With r²SCAN, we obtain for Pd2Ga (space group Pnma) an interband contribution to ε<sub>2</sub> at 3 eV of 10 and an interband contribution to ε<sub>2</sub> at 5 eV of 6.3.
Calculations on CaSc<sub>2</sub>Pd<sub>4</sub>Zn (space group R-3m) with r²SCAN yield an average QTAIM charge of Ca of 1.33 e, an average QTAIM charge of Sc of 1.60 e, an average QTAIM charge of Pd of -1.19 e and an average QTAIM charge of Zn of 0.24 e.
Calculations on ScMg<sub>2</sub>ZrCu<sub>2</sub>Au<sub>2</sub> (space group P-4m2) with r²SCAN yield a 450 nm reflectance of 39 %, a 550 nm reflectance of 48 %, a 633 nm reflectance of 48 % and a 650 nm reflectance of 49 %.
With r²SCAN, we obtain for InCrSeF<sub>2</sub> (space group P4/mmm) a density of states at the Fermi level of 0.29 per eV per atom.
With r2SCAN+rVV10, we obtain for TlInCl<sub>2</sub> (space group Amm2) an atomic volume of 28.9 Å³/atom.
With r²SCAN, we obtain for GdScO3 (space group Imma) a pressure coefficient of the band gap dE_g/dP of 26.1 meV/GPa, a computed change in band gap per unit volumetric strain of -4.25 eV, a computed change in the smallest direct energy gap per unit volumetric strain of -4.25 eV, a log-log slope of magnetic moment versus volume of 0.02 and a bulk modulus B of 163 GPa.
With r²SCAN, we obtain for BaSrPd4Si2 (space group P-6m2) a density of states at the Fermi level of 0.49 per eV per atom.
Calculations on YSc<sub>2</sub>Pt (space group Immm) with r²SCAN yield an Y 4d orbital occupancy per atom of 2.1, an occupied Y 4d band center relative to the Fermi level of -1.89 eV, a Sc 3d orbital occupancy per atom of 1.8, an occupied Sc 3d band center relative to the Fermi level of -1.31 eV, a Pt 5d orbital occupancy per atom of 9.0 and an occupied Pt 5d band center relative to the Fermi level of -3.82 eV.
Calculations on Sc<sub>6</sub>Ge<sub>2</sub>SbTe<sub>3</sub> (space group C2/m) with r²SCAN yield a Sc 3d projected DOS at the Fermi level (states/eV per Sc atom) of 0.40, a Ge 4s projected DOS at the Fermi level (states/eV per Ge atom) of 0.001, a Ge 4p projected DOS at the Fermi level (states/eV per Ge atom) of 0.049, a Sb 5s projected DOS at the Fermi level (states/eV per Sb atom) of 0.002, a Sb 5p projected DOS at the Fermi level (states/eV per Sb atom) of 0.055 and a Te 5s projected DOS at the Fermi level (states/eV per Te atom) of 0.001.
With r²SCAN, we obtain for RhPt2Zn3 (space group P4/mmm) a D(E<sub>F</sub>) with spin-orbit interaction of 0.20 per eV per atom and a cohesive energy E<sub>c</sub> including the spin-orbit interaction of 3.88 eV atom⁻¹.
Calculations on Ba2Au3Zn4Ga (space group P-4m2) with r²SCAN yield an interband contribution to ε<sub>2</sub> at 3 eV of 6.1 and an interband contribution to ε<sub>2</sub> at 5 eV of 6.1.
With r²SCAN, we obtain for TiNbCAs (space group P6<sub>3</sub>mc) an As quadrupolar coupling constant C<sub>Q</sub> (absolute value) of 47.0 MHz and a highest NQR transition frequency for As of 23.5 MHz.
With r²SCAN, we obtain for Bi<sub>6</sub>GaNb<sub>3</sub>O<sub>18</sub> (space group P1) a convex hull distance ΔE<sub>hull</sub> of 5 meV/atom, a cohesive energy E<sub>c</sub> of 5.12 eV atom⁻¹, a D<sub>calc</sub> of 8.24 g/cm3 and a formation energy with SOC of -1.912 eV atom⁻¹.
Calculations on Sc<sub>3</sub>MgRu (space group Pmma) with r²SCAN yield a first-neighbor distance r(Sc–Ru) of 2.71 angstrom and a first-neighbor distance r(Mg–Mg) of 3.17 angstrom.
With r2SCAN+U, we obtain for Mn(CO3)2 (space group P21/c) an onset of opposite-spin states below the top of the valence band of 0.04 eV and an opposite-spin conduction band edge above the CBM of 0.72 eV.
With r²SCAN, we obtain for NiPS (space group P2<sub>1</sub>/c) an optical dielectric constant (real part, 633 nm) of 4.8 and an imaginary relative permittivity (2nk) at 633 nm of 17.
Calculations on Zr<sub>2</sub>Rh<sub>2</sub>Zn (space group Immm) with r²SCAN yield a Zr 4d projected DOS at the Fermi level (states/eV per Zr atom) of 1.32, a Rh 4d projected DOS at the Fermi level (states/eV per Rh atom) of 0.36 and a Zn 3d projected DOS at the Fermi level (states/eV per Zn atom) of 0.016.
With r²SCAN, we obtain for Cr4SnGeN2 (space group P-6m2) an optical dielectric constant (real part, 633 nm) of 5.9 and an imaginary relative permittivity (2nk) at 633 nm of 25.
Calculations on PrYNBr<sub>3</sub> (space group C2/m) with r2SCAN+rVV10 (remark: 4f levels left out) yield a computed lowest direct bandgap of 2.70 eV.
Calculations on Ca8Al2Ge (space group Immm) with r²SCAN yield an Al 3p orbital occupancy per atom of 3.9, an occupied Al 3p band center relative to the Fermi level of -1.18 eV, a Ge 4s orbital occupancy per atom of 1.7, an occupied Ge 4s band center relative to the Fermi level of -8.27 eV, a Ge 4p orbital occupancy per atom of 4.3 and an occupied Ge 4p band center relative to the Fermi level of -1.99 eV.
Calculations on La<sub>2</sub>Rh<sub>5</sub>Ge<sub>4</sub> (space group Fmmm) with r²SCAN yield a La 5d orbital occupancy per atom of 2.0, an occupied La 5d band center relative to the Fermi level of -2.81 eV, a La 4f orbital occupancy per atom of 0.2, an occupied La 4f band center relative to the Fermi level of -2.05 eV, a Rh 4d orbital occupancy per atom of 8.4 and an occupied Rh 4d band center relative to the Fermi level of -2.94 eV.
With r2SCAN+rVV10, we obtain for CsCdInI4 (space group P21/m) a convex hull distance ΔE<sub>hull</sub> of 28 meV/atom, a cohesive energy E<sub>c</sub> of 2.46 eV atom⁻¹, a D<sub>calc</sub> of 4.75 g/cm3 and a formation energy with SOC of -0.935 eV atom⁻¹.
With r²SCAN, we obtain for Ba<sub>5</sub>Sr (space group Cmmm) a density of states at the Fermi level of 0.78 per eV per atom.
With r²SCAN, we obtain for Ca4RhIr (space group C2/c) an optical dielectric constant (real part, 633 nm) of -1.7 and an imaginary relative permittivity (2nk) at 633 nm of 13.
Calculations on BaZnSe<sub>2</sub> (space group Pnma) with r2SCAN+rVV10 shifted to the HSE06 gap yield a direct absorption onset at α = 1 μm⁻¹ of 3.13 eV, a computed absorption threshold measured from the band-gap energy of 0.36 eV, a direct absorption onset at α = 10 μm⁻¹ of 3.75 eV, an absorption coefficient at 589 nm from direct transitions of 0.00 per μm and an ideal solar cell efficiency for a 0.5 μm thick absorber with direct absorption only of 3.7 %.
Calculations on TlHg<sub>6</sub>Se<sub>4</sub>Br<sub>5</sub> (space group I4/m) with HSE yield a computed lowest direct bandgap of 2.78 eV, a computed E<sub>gap</sub> with SO coupling of 2.56 eV and a computed spin-orbit-corrected direct band-gap energy of 2.73 eV.
Calculations on HoNiSn<sub>2</sub> (space group Pnma) with r²SCAN yield a Sn 5p orbital occupancy per atom of 2.8 and an occupied Sn 5p band center relative to the Fermi level of -2.97 eV.
Calculations on MgAg<sub>2</sub>ZnGa<sub>2</sub> (space group P2<sub>1</sub>/m) with r²SCAN yield an interband contribution to ε<sub>2</sub> at 3 eV of 12 and an interband contribution to ε<sub>2</sub> at 5 eV of 3.2.
With r²SCAN, we obtain for Ca<sub>2</sub>PdPtZn (space group Imm2) a second-order elastic constant C<sub>44</sub> of 23.2 GPa, a second-order elastic constant C<sub>55</sub> of 42.9 GPa and a second-order elastic constant C<sub>66</sub> of 27.2 GPa.
With r²SCAN, we obtain for Heusler Co<sub>2</sub>TiSn a bulk modulus B<sub>0</sub> of 172 GPa.
Calculations on Nb<sub>2</sub>V<sub>4</sub>Ge<sub>3</sub>C<sub>3</sub> (space group C2/c) with r²SCAN yield an atomic volume of 12.6 Å³/atom.
Calculations on La<sub>2</sub>Ir<sub>4</sub>GaSn<sub>3</sub> (space group P-4m2) with r²SCAN yield a density of states at the Fermi level of 0.64 per eV per atom.